Calculated properties

orthorhombic KLaZr$_2$O$_6$ (space group Amm2) by MACE-MPA-0 (machine-learned potential) (remark: without LO-TO splitting) -> highest zone-center phonon frequency 753 cm⁻¹